Calculated properties

[AM05] BaScO3 in Pm-3m, Hf substituting for Sc, 1 in 8: DOS near EF (about ±0.4 eV) = 0.936 states/eV per atom
[HSEsol] ZrTiV3Ir in R3m: DOS near EF (about ±0.4 eV) = 0.395 states/eV per atom